Computed values

Task: estimate the PET-OMAD-S (machine-learned potential) result for a (010)-oriented surface of CsHgBrI2 [P2_1/m] (film 16.8 angstroms in thickness).
Answer: E_surf 0.1 J/m^2

Task: estimate the r²SCAN result for a (001)-oriented surface of ScIrAl2 [Cmcm] (film 14.0 angstroms in thickness).
Answer: E_surf 1.7 J/m^2

Q: What does r²SCAN give for the (100) surface of RhCo [I41/amd] (7.2 Å film) (remark: doubtful)?
A: The E_surf is 2.3 J/m^2.

Q: What does r²SCAN give for the (100) surface of D022 MoNi3 [I4/mmm] (7.1 Å film)?
A: The E_surf is 2.8 J/m^2.